First-principles data

r2SCAN meta-GGA gives vanadium incorporated on the In sublattice in zincblende indium monoarsenide in F-43m (charge state 0, 2 unpaired spins) (remark: the host's gap nearly or wholly closes in this functional) a stretching force constant between V and As (the 4 nearest As) of 5.7 eV/Å².